DFT results

Calculations on RuCl4 adsorbed on Ru(0001) precovered with 5.9 CH3 per nm² (1.02 nm² cell) with rev-vdW-DF2 (remark: this method missed its lab check on clean surfaces; it may split as it lands) yield a change in adsorption energy from the clean surface (positive if weaker) of 1.88 eV. Calculations on NH$_{2}$(ad) on a Mo(110) slab preloaded with 1.7 acac ligands per nm² (1.75 nm² cell, acac: acetylacetonate) with RPBE//rev-vdW-DF2 (remark: the same calculation in rev-vdW-DF2 missed its lab check on clean surfaces; the search may have missed a lower arrangement of the layer; the clean surface's cell may differ in width) yield a change in adsorption energy from the clean surface (positive if weaker) of 0.12 eV.